Calculated properties

r2SCAN+rVV10 predicts that a neutral Sb atom on N's site in H/GaN(000-1) (H on three top atoms in four, 1.05 nm² cell) (remark: includes a rearrangement of the surface) has a Bader charge of the Sb atom (in the top atomic layer (a covered site)) of -0.13 e, a Bader charge of the Sb atom (in the top atomic layer (a threefold site)) of -0.60 e, a Bader charge of the Sb atom (in the third atomic layer) of -0.75 e and a Bader charge of the Sb atom (in the fifth atomic layer) of -0.70 e.